Calculations on Ga4SiO8 (C2/m) with r2SCAN yield a Fröhlich effective mass for holes of 6.3 m₀ and an electron effective mass in the Fröhlich model of 0.32 m₀. With r2SCAN, we obtain for rock salt CdS a Fröhlich effective mass for holes of 0.72 m₀ and an electron effective mass in the Fröhlich model of 0.24 m₀. Calculations on BaSiP2O8 (C2/m) with r2SCAN yield a Fröhlich effective mass for holes of 2.7 m₀ and an electron effective mass in the Fröhlich model of 0.53 m₀. With r2SCAN, we obtain for Ruddlesden-Popper SnBa2O4 a Fröhlich effective mass for holes of 2.0 m₀ and an electron effective mass in the Fröhlich model of 0.40 m₀. With r2SCAN, we obtain for Cd3ZnS4 (P-43m) a Fröhlich effective mass for holes of 0.88 m₀ and an electron effective mass in the Fröhlich model of 0.16 m₀. Calculations on GaCd2AgSe2S2 (Cm) with r2SCAN yield a Fröhlich effective mass for holes of 0.60 m₀ and an electron effective mass in the Fröhlich model of 0.14 m₀. Calculations on Sb2AsS2 (C2/m) with r2SCAN yield a Fröhlich effective mass for holes of 0.39 m₀ and an electron effective mass in the Fröhlich model of 0.30 m₀. Calculations on TiHf7O16 (P1) with r2SCAN yield a Fröhlich effective mass for holes of 2.3 m₀ and an electron effective mass in the Fröhlich model of 14 m₀. With r2SCAN, we obtain for andalusite (Al2SiO5) a Fröhlich effective mass for holes of 4.1 m₀ and an electron effective mass in the Fröhlich model of 0.47 m₀. With r2SCAN, we obtain for GaAlP2 (R3m) a Fröhlich effective mass for holes of 0.61 m₀ and an electron effective mass in the Fröhlich model of 0.39 m₀. Calculations on Bi4RuI2 (I4/m) with r2SCAN yield a Fröhlich effective mass for holes of 6.9 m₀ and an electron effective mass in the Fröhlich model of 0.93 m₀. With r2SCAN, we obtain for CdCa2As2 (Cmc2_1) a Fröhlich effective mass for holes of 0.43 m₀ and an electron effective mass in the Fröhlich model of 0.16 m₀. With r2SCAN, we obtain for PdK2Br4 (P4/mmm) a Fröhlich effective mass for holes of 3.8 m₀ and an electron effective mass in the Fröhlich model of 0.94 m₀. Calculations on SnSe (P2_1/m) with r2SCAN (remark: The slope is steeper than 3 meV/K, far beyond any that we have tested, so it's doubtful; By 300 K the gap moves by over half of itself, which is too much for a theory of second order) yield a Fröhlich effective mass for holes of 0.15 m₀ and an electron effective mass in the Fröhlich model of 0.32 m₀. With r2SCAN, we obtain for otavite (CdCO3) a Fröhlich effective mass for holes of 2.0 m₀ and an electron effective mass in the Fröhlich model of 0.64 m₀. Calculations on CdMgTeSe (R3m) with r2SCAN yield a Fröhlich effective mass for holes of 0.66 m₀ and an electron effective mass in the Fröhlich model of 0.16 m₀. With r2SCAN, we obtain for B4 MgSe a Fröhlich effective mass for holes of 1.2 m₀ and an electron effective mass in the Fröhlich model of 0.22 m₀. Calculations on rock salt CaS with r2SCAN yield a Fröhlich effective mass for holes of 0.73 m₀ and an electron effective mass in the Fröhlich model of 0.47 m₀. Calculations on ZnAlON (Pmc21) with r2SCAN yield a Fröhlich effective mass for holes of 1.1 m₀ and an electron effective mass in the Fröhlich model of 0.28 m₀. With r2SCAN, we obtain for beta-Si3N4 (P6_3/m) a Fröhlich effective mass for holes of 1.1 m₀ and an electron effective mass in the Fröhlich model of 0.66 m₀. With r2SCAN, we obtain for Al2SrSe4 (Cccm) a Fröhlich effective mass for holes of 0.89 m₀ and an electron effective mass in the Fröhlich model of 0.58 m₀. With r2SCAN, we obtain for clausthalite (PbSe) a Fröhlich effective mass for holes of 0.13 m₀ and an electron effective mass in the Fröhlich model of 0.15 m₀. Calculations on Ti2PbO6 (C2/m) with r2SCAN yield a Fröhlich effective mass for holes of 2.7 m₀ and an electron effective mass in the Fröhlich model of 0.74 m₀. With r2SCAN, we obtain for ZnMg3Se4 (P-43m) a Fröhlich effective mass for holes of 1.2 m₀ and an electron effective mass in the Fröhlich model of 0.20 m₀. With r2SCAN, we obtain for wurtzite-stannite Cu2CdGeS4 (Pmn21) a Fröhlich effective mass for holes of 0.90 m₀ and an electron effective mass in the Fröhlich model of 0.15 m₀. With r2SCAN, we obtain for chalcopyrite GaCuS2 a Fröhlich effective mass for holes of 0.72 m₀ and an electron effective mass in the Fröhlich model of 0.18 m₀. Calculations on Cu2ZnSnS4 (I-4) with r2SCAN yield a Fröhlich effective mass for holes of 0.67 m₀ and an electron effective mass in the Fröhlich model of 0.12 m₀. With r2SCAN, we obtain for alpha-cristobalite SiO2 (P4_12_12) a Fröhlich effective mass for holes of 2.4 m₀ and an electron effective mass in the Fröhlich model of 0.54 m₀. With r2SCAN, we obtain for FeSi-type RuSi a Fröhlich effective mass for holes of 1.8 m₀ and an electron effective mass in the Fröhlich model of 2.6 m₀. With r2SCAN, we obtain for Rb6Au2I3Br (C2/m) a Fröhlich effective mass for holes of 6.0 m₀ and an electron effective mass in the Fröhlich model of 0.82 m₀. With r2SCAN, we obtain for MgCdSe2 (R3m) a Fröhlich effective mass for holes of 0.80 m₀ and an electron effective mass in the Fröhlich model of 0.16 m₀. With r2SCAN, we obtain for β-SrCN2 (R-3m) a Fröhlich effective mass for holes of 1.2 m₀ and an electron effective mass in the Fröhlich model of 0.58 m₀.